| formula | symmetry | system | experiment | functional | result |
|---|---|---|---|---|---|
| iridium diphosphide | #14 | - | density = 9.32 g/cm³ (300 K) | r2SCAN+rVV10 | density 9.28 g/cm³; energy above competing phases -146 meV/atom; cohesive energy 5.71 eV/atom |
| Ru2BeGe | #225 | - | - | DFT (r2SCAN) | energy of formation -0.27 eV/atom |
| Cs2ZnSe2 | #72 | - | - | r2SCAN+rVV10 | net moment 0.00 μB/atom |
| RbYO2 | R-3m | - | - | DFT (r2SCAN) | electronic permittivity 3.44; lowest optical vibration at Γ 76 cm⁻¹; highest vibration at Γ, with the longitudinal shift 521 cm⁻¹ |
| PbSnS2 | #26 | - | - | HSE06+D3 | volume 24.0 Å³/atom |
| AgCd2AlSe4 | I-42m | - | - | hybrid DFT (HSE06) | calculated band gap 1.86 eV |
| TiSn4O10 | #2 | - | - | DFT (r2SCAN) | electronic permittivity by r2SCAN 4.54 |
| Au8NbO4(AsO4)7 | C2 | - | - | hybrid DFT (HSE06) | calculated band gap 3.56 eV |
| MgZn3Se4 | #121 | Cu(Mg) | - | the study of a defect in DD-RSH-CAM (with r2SCAN's lattice and size correction) | defect's acceptor level by DD-RSH-CAM, above the valence-band top 1.93 eV; defect's deepest level by DD-RSH-CAM, from the nearer band edge 1.46 eV |
| Zr4CuAl | #97 | (310) face | - | DFT (r2SCAN) | surface energy 1.90 J/m2 |
| CaPb15Te16 | #229 | (310) face | - | DFT (r2SCAN) | surface energy 0.26 J/m2 |
| CaPd4P3 | #123 | (112) face | - | DFT (r2SCAN) | work function 4.26 eV |